Calculated properties

formula & symmetry & system & method & work function [eV] \\
\hline
SrZnGa2 & Cmcm & (001) surface, 13.4 Å film & rev-vdW-DF2 & 2.38 \\
TiNi4 & I4/m & (110) face, 4.0 Å thick film & r²SCAN+rVV10 & 4.62 \\